Simulation summary

Calculations on monoclinic arsenic(III) telluride (+3% strain applied along the [001] axis) with PBEsol+D3 yield a computed band gap of 0.4 eV. As measured, unstrained As2Te3 (C2/m) has a band gap of 1.0 eV (298 K).

With HSE06, we obtain for chalcopyrite AGS in I-42d (-1.6% isotropic strain within the (100) plane) a computed band gap of 2.3 eV. Experimentally, unstrained AgGaS2 (I-42d) has a band gap of 2.62 eV (298 K).

Calculations on Cs5AuCl4 in C2/m with HSE03 yield a computed band gap of 3.9 eV.

With TM, we obtain for Au6In5 in C2/m (-3% strain applied along the [100] axis) (remark: doubtful: it relaxed to a cell whose proportions differ from the given one's by over 8%) a computed band gap of 0.0 eV.